holmium pentaphosphide (P2_1/m, no. 11) was studied in DFT-r2SCAN, where its density equals 4.39 g/cm3. HgCs2SiTe4 (P-1, no. 2) was studied in r2SCAN+rVV10, where its shear modulus of elasticity equals 5 GPa and its E-modulus equals 14 GPa. Within DFT-PBEsol, Al4Cu4PSe6Br (F-43m, no. 216) is found to have a density of 4.64 g/cm3 and an E_compound − E_competing phases of 66 meV atom⁻¹. Within r2SCAN+U+rVV10, Mn13Ge2I24 (P-1) (remark: the magnetic order is undecided) is found to have a maximum local moment m_max of 4.62 μ_B, a magnetic polarization J of 0.20 T and an energy advantage of parallel spin alignment over the best alternative arrangement of -1 meV per magnetic atom. PtNi6O8 (Fm-3m, no. 225) was studied in r2SCAN+U, where its calculated bandgap equals 2.83 eV. Within r2SCAN+rVV10, Ba3Bi2Se6 (C2/m) is found to have a heat of formation of -1.48 eV per atom. In4CdMgSe4S4 (F-43m, no. 216) was studied in r2SCAN+rVV10, where its magnetization M equals 0.00 μB per atom. Within revTPSS, Ru3TiGe2 (P-3m1, no. 164) is found to have a heat of formation of -0.63 eV per atom. Na22Ge8Se7 (P-3, no. 147) was studied in DFT-HSE06, where its calculated bandgap equals 1.82 eV. The (100) surface of HfAuIn (F-43m) was studied in DFT-r2SCAN, where its surface energy per unit area equals 1.82 J/m^2. LiCu4Mg9BeAl5Te20 (P1) was studied in r2SCAN+rVV10, where its bulk modulus equals 46 GPa. Within DFT-r2SCAN, Ti5N2 (C2/c, no. 15) is found to have a bulk modulus of 183 GPa.